Computed values

The point defect Pd$_{\mathrm{Zr}}$ in 1T-zirconium(IV) telluride (1 in 9) was studied in PET-OMat-S (machine-learned potential) (remark: doubtful: it includes the strain energy of another functional's geometry), where its substitution energy E$_{sub}$ equals 2.69 eV.
Cs substituting for Ba (4-fold site) in palmierite-type Ba3Nb2O8 (R-3m) (1 in 6) was studied in DFT-PBEsol, where its substitution energy E$_{sub}$ equals 5.35 eV.
Within SevenNet-l3i5 (machine-learned potential), the point defect Pd$_{\mathrm{Co}}$ in L21 TaCo$_2$Al (1 in 16) is found to have a substitution energy E$_{sub}$ of 0.00 eV.
Within r²SCAN+SOC, the point defect Si$_{\mathrm{Ga}}$ in ordered LaGa$_{0.5}$Al$_{2.5}$ (Amm2, #38) (1 in 4) (remark: doubtful) is found to have a substitution energy E$_{sub}$ of 0.11 eV.
Within WC, a vanadium-for-zinc substitution in spinel zinc gallium oxide (1 in 4) (remark: doubtful: it includes the strain energy of another functional's geometry) is found to have a substitution energy E$_{sub}$ of 0.77 eV.
The point defect Pd$_{\mathrm{Ti}}$ in L12 titanium trialuminide (1 in 8) was studied in DFT-PBEsol, where its substitution energy E$_{sub}$ equals 0.33 eV.
Te substituting for Se (site 7 of 7) in Sn3GeSSe7 (P3m1) (1 in 28) was studied in rVV10, where its substitution energy E$_{sub}$ equals 0.54 eV.
Within DFT (LDA), the point defect Mn$_{\mathrm{Ru}}$ in B20 RuGe (P2$_1$3, #198) (1 in 16) (remark: doubtful: it includes the strain energy of another functional's geometry) is found to have a substitution energy E$_{sub}$ of 0.80 eV.
The point defect Re$_{\mathrm{Ge}}$ in Ga1 Ge1 Mn1 (P4/nmm, #129) (1 in 8) was studied in DFT-PBEsol, where its substitution energy E$_{sub}$ equals 0.98 eV.
Within PET-OMat-S (machine-learned potential), the point defect Li$_{\mathrm{Ge}}$ (site 3 of 5) in Ge5 S3 Sn1 Te3 (P1, #1) (1 in 10) (remark: doubtful: it relaxed to a cell whose proportions differ from the given one's by over 8%) is found to have a substitution energy E$_{sub}$ of -1.77 eV.
Within hybrid DFT (HSE06), the point defect Si$_{\mathrm{Al}}$ (site 1 of 3) in Al3 As2 Ga1 N2 (Pm, #6) (1 in 12) (remark: doubtful: it includes the strain energy of another functional's geometry) is found to have a substitution energy E$_{sub}$ of 2.24 eV.
The point defect Se$_{\mathrm{S}}$ (site 1 of 3) in Ga1 La3 Mn1 S7 (P6$_3$, #173) (1 in 14) was studied in DFT (r2SCAN) (remark: not the ground state), where its substitution energy E$_{sub}$ equals 0.46 eV.
The point defect N$_{\mathrm{C}}$ (next to 4 Si) in C5 Si4 Ti1 (Imm2, #44) (1 in 25) was studied in DFT-PBEsol, where its substitution energy E$_{sub}$ equals -1.24 eV.
The point defect Pd$_{\mathrm{Cu}}$ in Ag1 Cu1 In4 (Cccm, #66) (1 in 6) was studied in DFT-PBEsol (remark: doubtful), where its substitution energy E$_{sub}$ equals -1.28 eV.
The point defect Lu$_{\mathrm{Ag}}$ in alpha′-Ag$_3$In (Pm$\bar{3}$m, #221) (1 in 24) was studied in r²SCAN-L (remark: doubtful: it includes the strain energy of another functional's geometry), where its substitution energy E$_{sub}$ equals -0.66 eV.
The point defect Sn$_{\mathrm{In}}$ (next to 3 As and 1 P) in As4 Ga3 In4 P3 (Cm, #8) (1 in 12) was studied in vdW-DF3-opt2 (remark: doubtful: it includes the strain energy of another functional's geometry), where its substitution energy E$_{sub}$ equals 0.45 eV.
Within DFT (r2SCAN), the point defect Sc$_{\mathrm{Bi}}$ in Bi2 Mg1 O6 (P4$_2$/mnm, #136) (1 in 8) is found to have a substitution energy E$_{sub}$ of -3.54 eV.
The point defect Sc$_{\mathrm{Hf}}$ (site 2 of 2) in C2 Ge1 Hf4 Zn1 (P$\bar{6}$m2, #187) (1 in 16) was studied in r²SCAN+D3(BJ), where its substitution energy E$_{sub}$ equals 0.22 eV.
The point defect Ga$_{\mathrm{Zn}}$ (9-fold site) in La1 Rh2 Zn5 (Immm, #71) (1 in 20) was studied in WC (remark: doubtful: it includes the strain energy of another functional's geometry), where its substitution energy E$_{sub}$ equals -0.49 eV.
Within DFT (LDA), the point defect Ag$_{\mathrm{In}}$ in Bi2 Cu1 In2 (C2/c, #15) (1 in 12) (remark: doubtful: it includes the strain energy of another functional's geometry) is found to have a substitution energy E$_{sub}$ of 0.35 eV.
The point defect Cd$_{\mathrm{In}}$ (12-fold site) in Ag7 Cu2 In3 (Pm, #6) (1 in 9) was studied in DFT (r2SCAN), where its substitution energy E$_{sub}$ equals 0.04 eV.
Within PET-OMat-S (machine-learned potential), Ge substituting for In in Nb4InGaB2 (P-6m2) (1 in 4) is found to have a substitution energy E$_{sub}$ of -0.45 eV.
Within optB88-vdW, the point defect Sb$_{\mathrm{Mo}}$ in Mo1 S2 Te2 W1 (P2$_1$/m, #11) (1 in 4) (remark: doubtful: it includes the strain energy of another functional's geometry) is found to have a substitution energy E$_{sub}$ of 3.91 eV.
Within r²SCAN+rVV10, Ag substituting for Na (5-fold site) in Na2MnP2O7 (P-1) (1 in 8) (remark: doubtful: it includes the strain energy of another functional's geometry) is found to have a substitution energy E$_{sub}$ of 3.46 eV.
The point defect Sn$_{\mathrm{Sb}}$ (site 3 of 4) in As1 In6 P1 Sb4 (P1, #1) (1 in 8) was studied in DFT-PBEsol, where its substitution energy E$_{sub}$ equals 0.63 eV.
I substituting for Se in 1T-HfSe2 (P-3m1) (1 in 18) was studied in rVV10, where its substitution energy E$_{sub}$ equals 0.24 eV.
Within DFT (r2SCAN), the point defect Ir$_{\mathrm{Ti}}$ in corundum-type dititanium trioxide (1 in 16) is found to have a substitution energy E$_{sub}$ of 7.14 eV.
Mo substituting for V in A15 V3Pd (Pm-3n) (1 in 24) was studied in hybrid DFT (HSE06), where its substitution energy E$_{sub}$ equals 0.37 eV.
Au substituting for Ag (10-fold site) in Ag3Te2 (P2) (1 in 18) was studied in PET-OMat-S (machine-learned potential), where its substitution energy E$_{sub}$ equals 0.13 eV.
Within mBEEF, the point defect Mn$_{\mathrm{Ni}}$ in Al1 Ni1 Ru1 Ti1 (F$\bar{4}$3m, #216) (1 in 8) (remark: doubtful: it includes the strain energy of another functional's geometry) is found to have a substitution energy E$_{sub}$ of 0.08 eV.
The point defect Hg$_{\mathrm{In}}$ in Ga1 In6 N7 (R$\bar{3}$, #148) (1 in 12) was studied in vdW-DF3-opt1 (remark: doubtful: it includes the strain energy of another functional's geometry), where its substitution energy E$_{sub}$ equals 2.77 eV.
The point defect Pb$_{\mathrm{Tl}}$ (site 1 of 2) in K1 Na1 O2 Tl2 (Cm, #8) (1 in 12) was studied in DFT (r2SCAN), where its substitution energy E$_{sub}$ equals 0.39 eV.